DFT results

formula & symmetry & method & result \\
\hline
Y$_6$BiAs$_5$ & C2/m & r2SCAN+rVV10 & closest Y–As contact distance 2.84 Å; closest Y–Bi contact distance 3.05 Å \\
RaZn2As2 & I4/mmm & r²SCAN & ⟨q$_{Bader}$⟩(Ra) 1.42 e; ⟨q$_{Bader}$⟩(Zn) 0.54 e; ⟨q$_{Bader}$⟩(As) -1.24 e \\